At the rev-vdW-DF2 level, solid Al2(C6H12NO)2(Me)4 (C6H12NO has SMILES CC([O-])=NC(C)(C)C) (molecular crystal, space group C2) shows a mean r(Al–N) of 2.119 Å, a mean r(Al–O) of 1.986 Å, a mean r(Al–C) of 1.982 Å, a shortest nonbonded C...C distance between molecules of 3.32 Å, a shortest nonbonded H...H distance between molecules of 2.19 Å and a closest approach of carbon and hydrogen atoms in different molecules of 2.78 Å.